DFT results

r²SCAN on r²SCAN+rVV10 geometries gives reacted Si2Cl6 (split into Cl4Si2 (on O) and 2 × Cl (on Mo)) on half-monolayer (2×1) phase of O in triply coordinated sites on Mo(110) (surface coverage 0.89 nm⁻²) (remark: other products may be lower) a Φ_(surface+adsorbate) of 4.73 eV.

r²SCAN on r²SCAN+rVV10 geometries predicts that adsorbed atomic O on clean C54-TiSi2(001) (surface coverage 0.64 nm⁻²) (remark: the thin slab distorts; the surface is metastable, as it has a lower form) has a Φ_(surface+adsorbate) of 3.94 eV.